{"formula": "amorphous InGaZnO4", "case": "In atom (bonded to 5 O; 2.78 Å from the defect) at interstitial H (charge -1; as a hydroxyl; nearest metals Ga at 2.3 Å, In at 2.8 Å, In at 2.9 Å, In at 3.2 Å and In at 3.3 Å)", "xc": "LAK on r²SCAN geometries", "remark": "such values missed their lab check, which had only other elements; a learned potential made the glass; it may ionize in a larger cell; metals trap two of the electrons, and in HSE06 such forms are almost never as stable as charge +1; the sign means little, as η is near 1", "¹¹⁵In nuclear quadrupole coupling constant (C_Q) [MHz]": 278}